DFT results

With r²SCAN+rVV10, we obtain for CdAsP (I212121) a bulk elastic modulus of 51 GPa.
Calculations on Mn3Ni (P6_3/mmc) with r2SCAN yield a bulk elastic modulus of 114 GPa.
Experiment gives AlSb (F-43m) a bulk modulus of 59.2 GPa (298 K, adiabatic). Calculations on zinc-blende aluminum antimonide with r²SCAN+rVV10 yield a bulk elastic modulus of 57 GPa.
With r²SCAN+rVV10, we obtain for NaCuSe2 (Pnnm) a bulk elastic modulus of 34 GPa.
With r²SCAN+U, we obtain for NaMnCl3 (R-3) a bulk elastic modulus of 31 GPa.
With r2SCAN, we obtain for BaPt3Si (P4mm) a bulk elastic modulus of 127 GPa.
Experiment gives AlP (F-43m) a bulk modulus of 95 GPa. With r2SCAN, we obtain for NiAs-type aluminum phosphide a bulk elastic modulus of 114 GPa.
Calculations on SrZnBi2 (I4/mmm) with PBEsol yield a bulk elastic modulus of 37 GPa.
Calculations on Y3GaO6 (R-3) (spin-restricted) with r2SCAN yield a bulk elastic modulus of 159 GPa.
Calculations on Nb4W5 (I4/mmm) with r2SCAN yield a bulk elastic modulus of 250 GPa.
With r2SCAN, we obtain for orthorhombic copper cadmium germanium sulfide a bulk elastic modulus of 76 GPa.
Calculations on perfluoropentacene (C22F14) (P21/c) with r²SCAN+D4 yield a bulk elastic modulus of 15 GPa.